Compound	Space group	Case	Method	Remark	Result
PbC2N2S2	C2/c	neutral N vacancy, 28-atom cell	GGA-PBEsol	-	total magnetic moment per cell 1 μ_B; maximum local spin moment 0.173 μ_B
trigonal Ba2Si (dibarium silicide)	P31m	Ga dopant on a Si site (3-fold site), 1 in 9	r2SCAN+D3(BJ)	-	total magnetic moment per cell 1 μ_B; maximum local spin moment 0.335 μ_B
Ba3Mg2Cu2Sb4	P-3m1	La substituting for Ba (12-fold site), 1 in 12	DSH	doubtful	total magnetic moment per cell 0.500 μ_B; maximum local spin moment 0.076 μ_B
orthorhombic Sr3Sn2O7	Cmcm	K dopant on a Sr site (5-fold site), 1 in 12	r²SCAN	-	total magnetic moment per cell 1 μ_B; maximum local spin moment 0.103 μ_B
orthorhombic GeSi11	Fmm2	In dopant on a Si site (site 6 of 8), 1 in 33	r²SCAN	doubtful	total magnetic moment per cell 0.147 μ_B; maximum local spin moment 0.013 μ_B
rhombohedral barium metatitanate	-	Si dopant on an O site, 1 in 21	GGA-PBEsol	-	total magnetic moment per cell 2 μ_B; maximum local spin moment 0.627 μ_B
rhombohedral TiVO3	R32	neutral O monovacancy (site 2 of 2), 40-atom cell	GGA-PBEsol	-	total magnetic moment per cell 0.000 μ_B; maximum local spin moment 1.503 μ_B
tetragonal WO3 (tungstia)	P-421m	Bi dopant on a W site, 25% Bi	HSE	doubtful	total magnetic moment per cell 1 μ_B